Calculated properties

r2SCAN+rVV10 predicts that the reaction Si-H + NH3 → Si-NH2 + H2 of one molecule with one Si-H bond in silicon-rich amorphous SiN:H containing 13 at.% hydrogen (modeled as Si52N56H16) (at one 1.48 Å bond picked for a low transition state, with the attacked Si bonded to 1 H and 3 N, and the leaving H to 1 Si, at the transition state) (remark: the glass is a bond-switching model; other bonds change too; a higher saddle may lie on the way) has a distance between the attacked Si and the leaving H of 2.96 Å, a distance from the molecule-derived N to the attacked Si site of 1.79 Å, an internuclear distance r from the transferred H to the N of the attacking molecule of 1.27 Å and an internuclear distance r between the leaving and transferred H atoms of 0.95 Å. r2SCAN+rVV10 gives the reaction Si-H + HBr → Si-Br + H2 of one molecule with one Si-H bond in a-SiCN:H with 21 at.% H (modeled as Si46N32C26H28) (at one 1.5 Å bond picked as typical, with the attacked Si bonded to H at 1.50, C at 1.82, C at 1.84 and C at 1.88 Å, and the leaving H to 1 Si, with the molecule beside it, before it reacts) (remark: the glass is a bond-switching model; other bonds change too) a distance between the attacked Si and the leaving H of 1.49 Å, a distance from the molecule-derived Br to the attacked Si site of 3.64 Å, an internuclear distance r from the transferred H to the Br of the attacking molecule of 1.44 Å and an internuclear distance r between the leaving and transferred H atoms of 2.11 Å.